Simulation summary

(001) cubic ZrN surface, d_slab = 6.8 Å
functional: DFT (LDA)
remark: doubtful: it includes the strain energy of another functional's geometry
surface energy: 1.90 J/m2

(11-20) MgHgZn2Te4 surface (P3m1, #156), d_slab = 6.6 Å
functional: DFT-PBEsol
surface energy: 0.25 J/m2

(100) Cd2SeTe surface (P4/nmm, #129), d_slab = 4.2 Å
functional: DFT-PBEsol
surface energy: 0.34 J/m2

(100) ScIn4N5 surface (I4/m, #87), d_slab = 14.6 Å
functional: DFT-PBEsol
surface energy: 1.21 J/m2

(100) MgMnP surface (P4/nmm, #129), d_slab = 3.7 Å
functional: DFT-PBEsol
surface energy: 1.48 J/m2

(100) LaPtGe3 surface (P2/m, #10), d_slab = 17.0 Å
functional: HISS
remark: doubtful: it includes the strain energy of another functional's geometry
surface energy: 1.12 J/m2

(001) CuIn4 surface (P4/nbm, #125), d_slab = 5.8 Å
functional: SG4
remark: doubtful: it includes the strain energy of another functional's geometry
surface energy: 0.50 J/m2

(001) Pd6AuIn5 surface (Immm, #71), d_slab = 20.5 Å
functional: vdW-DF2
remark: doubtful: it includes the strain energy of another functional's geometry
surface energy: 0.32 J/m2

(110) Ta3WMo2 surface (P4/mmm, #123), d_slab = 6.8 Å
functional: EAM (force field)
surface energy: 2.17 J/m2

(110) RuFeIrSi surface (F-43m, #216), d_slab = 8.3 Å
functional: vdW-DF-cx
remark: doubtful: it includes the strain energy of another functional's geometry
surface energy: 2.53 J/m2

(010) Ba2HfOS3 surface (Immm, #71), d_slab = 10.0 Å
functional: MACE-MPA-0 (machine-learned potential)
surface energy: 0.53 J/m2

(001) MgB2C2 surface (Pnnm, #58), d_slab = 8.3 Å
functional: DFT-r2SCAN
surface energy: 2.61 J/m2

(11-20) Ga4NP2As surface (P3m1, #156), d_slab = 5.6 Å
functional: DFT-HSE06
remark: doubtful: it includes the strain energy of another functional's geometry
surface energy: 0.52 J/m2

(110) Mg2ZnN2 surface (I4/mmm, #139), d_slab = 6.6 Å
functional: DFT-PBEsol
surface energy: 0.71 J/m2

(100) WMnNi2 surface (I4/mmm, #139), d_slab = 3.5 Å
functional: PET-OMat-S (machine-learned potential)
surface energy: 2.62 J/m2

(110) TaW2Mo8 surface (C2/m, #12), d_slab = 12.4 Å
functional: EAM (force field)
surface energy: 2.68 J/m2